r²SCAN run on yttrium iridium silicide YIr5Si2 (space group Immm) finished: bare conduction-electron plasma energy E_p = 4.61 eV, smallest principal value of unscreened ħω_p = 3.95 eV, lowest plasmon energy = 21.14 eV, −ε_1/ε_2 at 633 nm = 0.02, total solar absorptance of an opaque surface = 40 %, visible light transmission (VLT) through a 10 nm film = 23 %
r²SCAN run on intermetallic La2CuSn3 (space group Fmmm) finished: bare conduction-electron plasma energy E_p = 2.59 eV, smallest principal value of unscreened ħω_p = 2.33 eV, lowest plasmon energy = 12.78 eV, total solar absorptance of an opaque surface = 48 %, visible light transmission (VLT) through a 10 nm film = 27 %, width of the energy range where the principal components of Re ε differ in sign = 0.00 eV
r²SCAN run on intermetallic Sr2MgAg3 (space group Fmmm) finished: bare conduction-electron plasma energy E_p = 5.04 eV, smallest principal value of unscreened ħω_p = 4.27 eV, lowest plasmon energy = 4.21 eV, above-plasmon transparency window width = 0.00 eV, −ε_1/ε_2 at 633 nm = 1.1, total solar absorptance of an opaque surface = 28 %
r²SCAN run on SrLa2Pd2 (space group P4/mbm) finished: bare conduction-electron plasma energy E_p = 2.77 eV, smallest principal value of unscreened ħω_p = 2.69 eV, lowest plasmon energy = 10.09 eV, −ε_1/ε_2 at 633 nm = 0.09, total solar absorptance of an opaque surface = 43 %, visible light transmission (VLT) through a 10 nm film = 31 %
r²SCAN run on intermetallic Hf2Bi (space group C2/m) finished: bare conduction-electron plasma energy E_p = 2.76 eV, smallest principal value of unscreened ħω_p = 2.28 eV, lowest plasmon energy = 17.15 eV, total solar absorptance of an opaque surface = 47 %, visible light transmission (VLT) through a 10 nm film = 18 %, width of the energy range where the principal components of Re ε differ in sign = 0.00 eV
r²SCAN run on Fe3Al (triiron aluminide) (space group R-3m) finished: bare conduction-electron plasma energy E_p = 5.07 eV, smallest principal value of unscreened ħω_p = 4.87 eV, lowest plasmon energy = 16.39 eV, −ε_1/ε_2 at 633 nm = 0.34, total solar absorptance of an opaque surface = 37 %, visible light transmission (VLT) through a 10 nm film = 26 %
r2SCAN+rVV10 run on gold indium telluride AuIn2Te (space group R-3m) finished: bare conduction-electron plasma energy E_p = 6.21 eV, smallest principal value of unscreened ħω_p = 5.98 eV, lowest plasmon energy = 12.08 eV, −ε_1/ε_2 at 633 nm = 0.63, total solar absorptance of an opaque surface = 29 %, visible light transmission (VLT) through a 10 nm film = 21 %
r²SCAN run on zirconium platinum germanide Zr2PtGe2 (space group P4/mbm) finished: bare conduction-electron plasma energy E_p = 2.42 eV, smallest principal value of unscreened ħω_p = 2.33 eV, lowest plasmon energy = 17.13 eV, total solar absorptance of an opaque surface = 48 %, visible light transmission (VLT) through a 10 nm film = 25 %, width of the energy range where the principal components of Re ε differ in sign = 0.00 eV
r²SCAN run on YPtGe (space group P-6m2) finished: bare conduction-electron plasma energy E_p = 4.81 eV, smallest principal value of unscreened ħω_p = 4.18 eV, lowest plasmon energy = 13.26 eV, −ε_1/ε_2 at 633 nm = 0.04, total solar absorptance of an opaque surface = 47 %, visible light transmission (VLT) through a 10 nm film = 29 %
r²SCAN run on barium platinum zinc boride Ba2Pt6ZnB (space group R-3m) finished: bare conduction-electron plasma energy E_p = 3.34 eV, smallest principal value of unscreened ħω_p = 2.06 eV, lowest plasmon energy = 11.67 eV, total solar absorptance of an opaque surface = 47 %, visible light transmission (VLT) through a 10 nm film = 26 %, width of the energy range where the principal components of Re ε differ in sign = 0.00 eV
r²SCAN run on intermetallic HfNiIrSn (space group F-43m) finished: bare conduction-electron plasma energy E_p = 4.08 eV, lowest plasmon energy = 19.08 eV, total solar absorptance of an opaque surface = 52 %, visible light transmission (VLT) through a 10 nm film = 30 %, average interband ε₂ between 800 and 2500 nm = 18
r²SCAN run on intermetallic LaPdAuAl2 (space group P4/nmm) finished: bare conduction-electron plasma energy E_p = 4.68 eV, smallest principal value of unscreened ħω_p = 3.66 eV, lowest plasmon energy = 3.18 eV, above-plasmon transparency window width = 0.00 eV, −ε_1/ε_2 at 633 nm = 0.45, total solar absorptance of an opaque surface = 35 %
r²SCAN run on vanadium iron silicide V2Fe3Si (space group P63/mmc) finished: bare conduction-electron plasma energy E_p = 2.30 eV, smallest principal value of unscreened ħω_p = 1.91 eV, lowest plasmon energy = 20.21 eV, total solar absorptance of an opaque surface = 40 %, visible light transmission (VLT) through a 10 nm film = 16 %, width of the energy range where the principal components of Re ε differ in sign = 0.00 eV
r²SCAN run on intermetallic Y2IrPdGa4 (space group Amm2) finished: bare conduction-electron plasma energy E_p = 4.28 eV, smallest principal value of unscreened ħω_p = 3.59 eV, lowest plasmon energy = 14.26 eV, −ε_1/ε_2 at 633 nm = 0.02, total solar absorptance of an opaque surface = 45 %, visible light transmission (VLT) through a 10 nm film = 29 %
r2SCAN+rVV10 run on Ni2PTe2 (space group P63/mmc) finished: bare conduction-electron plasma energy E_p = 5.02 eV, smallest principal value of unscreened ħω_p = 1.29 eV, lowest plasmon energy = 18.90 eV, −ε_1/ε_2 at 633 nm = 0.05, total solar absorptance of an opaque surface = 41 %, visible light transmission (VLT) through a 10 nm film = 26 %
r²SCAN run on magnesium gold antimonide MgAu6Sb (space group P4/mmm) finished: bare conduction-electron plasma energy E_p = 5.68 eV, smallest principal value of unscreened ħω_p = 5.12 eV, −ε_1/ε_2 at 633 nm = 1.0, total solar absorptance of an opaque surface = 28 %, visible light transmission (VLT) through a 10 nm film = 28 %, width of the energy range where the principal components of Re ε differ in sign = 0.00 eV